2H-MoS2 in P63/mmc, F on S's site next to Nb on Mo's site, 2H polytype, at the measured lattice, charge 0, atom: S with 2 Mo at 2.41 to 2.42 Å and 1 Nb at 2.43 Å, 2.4 Å from the defect
functional: r2SCAN ΔSCF
remark: such values missed their lab check, which had only other elements
S 2p core-level shift relative to the perfect crystal: -0.23 eV
S 2p initial-state CLS vs. defect-free bulk: -0.27 eV
final-state relaxation contribution to the S 2p BE shift from the perfect-lattice value: 0.04 eV

monoclinic HfO2 in P21/c, La on Hf's site next to S on O's site, charge +1, on the O site with 3 Hf at 2.04 to 2.14 Å, atom: S with 1 O at 1.72 Å, 4 Hf at 2.52 to 3.31 Å and 1 La at 3.23 Å, part of the defect
functional: HSE06 ΔSCF on r2SCAN geometries
remark: such values missed their lab check, which had only other elements
S 2p binding energy minus that of sulfur substituting for oxygen in charge state 0: 3.15 eV